1. NbW2ReSe8 (Imm2), neutral W vacancy, 24-atom cell, from the pure elements: PET-OMAD-S+D3(BJ) (machine-learned potential) formation enthalpy 4.54 eV
2. CaHf4S8 (R-3m), neutral hafnium monovacancy (V_{Hf}) (site 2 of 2), 26-site supercell, all Δμ = 0 relative to the elemental phases: MS-B86bl (remark: doubtful: it includes the strain energy of another functional's geometry) formation enthalpy 5.46 eV
3. CdSnS2 (P4/mmm), neutral interstitial cadmium (Cd_{i}), 32-site supercell, all Δμ = 0 relative to the elemental phases: HSE06 hybrid DFT (remark: doubtful: it includes the strain energy of another functional's geometry) formation enthalpy 2.36 eV
4. FePtNi2 (P4/mmm), neutral iron monovacancy (V_{Fe}), 32-site supercell, all Δμ = 0 relative to the elemental phases: BEEF-vdW (remark: doubtful: it includes the strain energy of another functional's geometry) formation enthalpy 1.22 eV
5. Ru2Rh (P-3m1), neutral ruthenium monovacancy (V_{Ru}) (next to 12 Ru), supercell size: 54 atoms, chemical potential limit: Rh-rich: SevenNet-0 (machine-learned potential) formation enthalpy 1.58 eV
6. Rb2PdP2 (Cmcm), neutral antisite phosphorus on the palladium sublattice (P_{Pd}), 30-site supercell, all Δμ = 0 relative to the elemental phases: SCAN+rVV10 (remark: doubtful: it includes the strain energy of another functional's geometry) formation enthalpy 2.10 eV
7. Ti2Ir3Pt3 (Pmmm), neutral Ti vacancy, 32-atom cell, from the pure elements: SOGGA (remark: doubtful: it includes the strain energy of another functional's geometry) formation enthalpy 5.12 eV
8. BaGaGeH (P3m1), neutral gallium monovacancy (V_{Ga}), 36-site supercell, all Δμ = 0 relative to the elemental phases: DFT-LDA (remark: doubtful: it includes the strain energy of another functional's geometry) formation enthalpy 2.94 eV